Compound  Symmetry  Case  Method  Result
monoclinic Sc3Cu2Ga9  C2/m  Hf atom occupying a Sc lattice site (next to 2 Cu and 10 Ga), 1 in 6  HISS  DOS near EF (about ±0.4 eV) 0.254 states/eV per atom
rhombohedral LaAg2Zn(11-20)  R-3m  9.1 Å film  rev-vdW-DF2  DOS near EF (about ±0.2 eV) 0.777 states/eV per atom